Simulation summary

- Rb2SnCd2Te4 (space group C2/m, no. 12): DFT (PBEsol) min. optical phonon freq. at Γ (imag. as negative) 34.84 1/cm, mean electronic dielectric constant ε∞ 8.314, isotropically averaged refractive index n(λ → ∞) 2.884
- Mg2Cd3Se3Te2 (space group R3m, no. 160), uniaxial [0001] strain of -3.6%: rev-vdW-DF2 energy difference ΔE with respect to the unstrained lattice 6.420 meV per atom, uniaxial stress σ (positive in tension) -1.755 GPa
- PbGe2Si2 (space group Imm2, no. 44): DFT (PBEsol) volume per atom 24.6 Å3/atom
- Ti3GeO8 (space group Pmmm, no. 47): vdW-DF-cx volume per atom 10.3 Å3/atom